Calculated properties

transition-state theory on optB88-vdW//r2SCAN+rVV10 predicts that the reaction [C5H7O2]* + Mo(C6H6)2 → [C5H7O2]Mo(C6H6)* + C6H6 at a full inhibitor layer of acetylacetone (enol) (bound by Hacac → C5H7O2* + ½ H2; 3.4 per nm²) on bare (100) face of TiN (lateral cell area 1.78 nm², under 10 Pa of gas) (remark: not checked against measurements; a higher saddle may lie on the way; a spectator ligand has slipped on or left its metal; an unconfirmed saddle; with estimated vibrations) has a decadic logarithm of the reverse reaction rate constant, k in s⁻¹, at 250 °C of -11.8. transition-state theory on rev-vdW-DF2//r2SCAN+rVV10 gives the reaction HfCp(NMe2)3 → C11H22HfN3* + H* (by C-H scission; HfCp(NMe2)3 = (cyclopentadienyl)tris(dimethylamido)hafnium) at a full inhibitor layer of butyl(dimethylamino)dimethylsilane (bound by SiMe2(nBu)(NMe2) → SiC8H20N* + ½ H2; 2.0 per nm²) on bare W(110) surface (lateral cell area 1.48 nm², under 10 Pa of gas) (remark: not checked against measurements; a product has no bond to the surface, and might desorb; with estimated vibrations) a decadic logarithm of the reverse reaction rate constant, k in s⁻¹, at 250 °C of 5.9. transition-state theory on rev-vdW-DF2//r2SCAN+rVV10 predicts that the reaction acetone → C3H5O* + H* (by C-H scission) on bare Mo(110) surface (lateral cell area 1.12 nm², under 10 Pa of gas) (remark: this method missed its lab check on sticking probabilities) has a decadic logarithm of the reverse reaction rate constant, k in s⁻¹, at 250 °C of 3.6 and a log10 of the reactive sticking coefficient at 250 °C of 0.0. transition-state theory on optB88-vdW//r2SCAN+rVV10 predicts that the reaction Ru(EtCp)(dmpd) → C14H19Ru* + H* (by C-H scission; Ru(EtCp)(dmpd) = (2,4-dimethylpentadienyl)(ethylcyclopentadienyl)ruthenium) at a full inhibitor layer of 3-hexyne (bound by hexyne → C6H9* + ½ H2; 3.2 per nm²) on bare Ru(0001) surface (lateral cell area 1.57 nm², under 10 Pa of gas) (remark: not checked against measurements; a product has no bond to the surface, and might desorb; with estimated vibrations) has a decadic logarithm of the reverse reaction rate constant, k in s⁻¹, at 250 °C of 3.0. transition-state theory on r2SCAN+rVV10 predicts that the reaction HexSH → C6H13S* + H* (by S-H scission; HexSH = hexanethiol) on bare Cu(111) (0.88 nm² cell, gas at 10 Pa) (remark: this method missed its lab check on sticking probabilities) has a decadic logarithm of the reverse reaction rate constant, k in s⁻¹, at 250 °C of 2.6 and a log10 of the reactive sticking coefficient at 250 °C of 0.0.